## LaRh2P in Cmcm
r2SCAN results
bulk resistivity times mean free path along the axis where the product is largest: 26.1 ×10⁻¹⁶ Ω m²